Calculated properties

Crystal	Space group	System	Functional	Remark	Result	experimental value
Ti2Nb3CrN6	P3m1	[11-20] axis strained uniaxially by +2%	PET-OMat-S (machine-learned potential)	-	energy relative to the unstrained cell 3.308 meV/atom; uniaxial stress, positive in tension 5.186 GPa	-
HfZr3O8	Amm2	-	DFT-PBE	-	mean electron effective mass 0.84 electron masses	-
CuBi	P6_3/mmc	-	DFT-PBE	-	density of states within about 0.2 eV of the Fermi level 0.418 states/eV per atom; mean Fermi velocity 8.597 10⁵ m/s	-
Cd3ZnS3Se	Imm2	-	DFT-PBEsol	-	mean electron effective mass 0.11 electron masses	-
alpha-MoO3	Pnma	-	rev-vdW-DF2	-	mean electron effective mass 0.94 electron masses	-
Al2AsSb	P3m1	-	revPBE	-	lowest optical phonon at the zone centre (negative if imaginary) 58.10 cm⁻¹	-
B4 ZnO	-	-	DFT (LDA)	doubtful	mean electronic relative permittivity 5.280	electronic permittivity 3.7 (optical frequencies)
Si5P6O25	R-3	+1.2% biaxial strain in the (0001) plane	PET-OMat-S (machine-learned potential)	-	energy relative to the unstrained cell 1.397 meV/atom; mean in-plane stress, positive in tension 1.498 GPa	-
HfTa3C4	C2/m	+2% biaxial strain in the (100) plane, other dimensions held	DFT-PBEsol	-	computed band gap 0.00 eV	-
FeCoMn2	F-43m	-1% biaxial strain in the (111) plane	DFT-PBE	-	volume 11.3 Å³ per atom	-
GeSi2O6	C2	-	DFT (LDA)	-	volume 12.5 Å³ per atom	-
Au3Cu	Pm-3m	+0.5% biaxial strain in the (001) plane	PBEsol+D3(BJ)	-	mean Fermi velocity 9.036 10⁵ m/s; energy relative to the unstrained cell 0.211 meV/atom; mean in-plane stress, positive in tension 0.568 GPa	-